| Formula | Symmetry | System | Method | Result |
|---|---|---|---|---|
| Ca2Au2Pb | P4/mbm | - | DFT (PBE) | density 8.82 g/cm³; energy above competing phases -35 meV/atom; cohesive energy 3.28 eV/atom; states at Fermi level 0.41 per eV per atom |
| ZnRhTh | Pnma | - | DFT (r2SCAN) | formation energy -0.78 eV per atom |
| Ce2PbN2 | I4/mmm | (105) surface plane | DFT (r2SCAN) | surface energy 0.79 J/m² |
| YRe2 | P63/mmc | - | DFT (PBE) | density 13.61 g/cm³; energy above competing phases -167 meV/atom; cohesive energy 6.83 eV/atom; states at Fermi level 0.81 per eV per atom |
| nitratine (nitrate of soda) | - | - | hybrid DFT (HSE06) | calculated band gap 5.16 eV |
| NiCuBa2N2 | P-1 | (100) surface plane | DFT (r2SCAN) | surface energy 0.67 J/m² |
| NiDyB4 | Pbam | - | DFT (r2SCAN) | density 7.65 g/cm³; energy above competing phases 60 meV/atom; states at Fermi level 0.28 per eV per atom |
| Ca3LiSbO6 | R-3c | - | DFT (r2SCAN) | volume 12.5 Å³ per atom |